First-principles data

MnGa4 (Im-3m), Ag substituting for Ga, 1 in 32 | PBEsol | D(E) averaged from about 0.4 eV below to about 0.4 eV above EF: 0.357 states/eV per atom | total magnetization of the cell: 0.000 μ_B | max. atomic spin moment ms: 0.890 μ_B
cesium molybdenum arsenide (Cs2Mo3As3) (P-6m2) | r2SCAN+SOC | D(E) averaged from about 0.4 eV below to about 0.4 eV above EF: 0.509 states/eV per atom
Pd3AgHg3 (C2/m) | BEEF-vdW | D(E) averaged from about 0.4 eV below to about 0.4 eV above EF: 0.300 states/eV per atom
La3Cu4P4O2 (I4/mmm), neutral P vacancy (5-fold site), 26-atom cell | PBEsol | D(E) averaged from about 0.4 eV below to about 0.4 eV above EF: 0.251 states/eV per atom
lanthanum platinum indium silicide (La2Pt3InSi4) (C222), As substituting for Si (site 3 of 3), 1 in every 12 substituted | r2SCAN+SOC | D(E) averaged from about 0.4 eV below to about 0.4 eV above EF: 0.287 states/eV per atom
Ti3Cr3CN5 (P3m1) | HSE06 (remark: not the ground state) | D(E) averaged from about 0.4 eV below to about 0.4 eV above EF: 0.158 states/eV per atom | spin polarization ratio near the Fermi energy: -11.65 % | max. atomic spin moment ms: 2.657 μ_B
IrRh6Co7 intermetallic (P3m1) | LDA | D(E) averaged from about 0.4 eV below to about 0.4 eV above EF: 1.365 states/eV per atom | spin polarization ratio near the Fermi energy: 2.24 % | max. atomic spin moment ms: 1.553 μ_B
HfAu (Pmma) | PBEsol | D(E) averaged from about 0.4 eV below to about 0.4 eV above EF: 0.930 states/eV per atom | Voigt–Reuss–Hill shear modulus: 28.57 GPa | Young's modulus (Voigt–Reuss–Hill average): 80.63 GPa | ν (Hill average): 0.411 | longitudinal acoustic velocity (polycrystalline average): 3.366 km/s | transverse acoustic velocity vT in polycrystalline form: 1.308 km/s
CoIn4 (R-3m), Ga substituting for In (12-fold site), 1 in 28 | SG4 | D(E) averaged from about 0.4 eV below to about 0.4 eV above EF: 0.475 states/eV per atom
Hf2ZrNi intermetallic (Pnma) | r2SCAN | D(E) averaged from about 0.4 eV below to about 0.4 eV above EF: 0.929 states/eV per atom
hafnium zirconium nitride (HfZr5N5) (C2/m) | r2SCAN+SOC | D(E) averaged from about 0.4 eV below to about 0.4 eV above EF: 0.364 states/eV per atom
Y5Si3 (P63/mcm), Au substituting for Si, 1 in 12 | PBEsol | D(E) averaged from about 0.4 eV below to about 0.4 eV above EF: 0.760 states/eV per atom
UPdSn intermetallic (P63/mmc), neutral missing U atom, 36-atom host supercell | LDA | D(E) averaged from about 0.4 eV below to about 0.4 eV above EF: 1.632 states/eV per atom | spin polarization ratio near the Fermi energy: 42.02 % | total magnetization of the cell: 26.26 μ_B | max. atomic spin moment ms: 2.081 μ_B
PdCoGe (P-62m), Fe substituting for Co, 1 in 9 | PBEsol (remark: not the ground state) | D(E) averaged from about 0.4 eV below to about 0.4 eV above EF: 1.000 states/eV per atom | spin polarization ratio near the Fermi energy: -50.13 % | max. atomic spin moment ms: 2.966 μ_B
LaY6LuSi8 (Cm) | mBEEF | D(E) averaged from about 0.4 eV below to about 0.4 eV above EF: 0.576 states/eV per atom | mixing enthalpy with respect to Cm LaY3Si4 and Cm Y3LuSi4: -2.709 meV per atom
strontium gallium germanide (Sr4Ga3Ge) (Pmm2), neutral O interstitial defect, 32-atom host supercell | r2SCAN+D3(BJ) | D(E) averaged from about 0.4 eV below to about 0.4 eV above EF: 0.541 states/eV per atom